Calculated properties

Calculations on manganese at a Σ5 (001) twist grain boundary in face-centered cubic iridium (number of solute atoms per unit GB area = 1.35 nm⁻²) with r2SCAN meta-GGA (remark: this method missed its lab check; the functionals disagree on the sign) yield a segregation energy from its most stable site in bulk Ir (negative if bound) (most stable site) of -0.21 eV.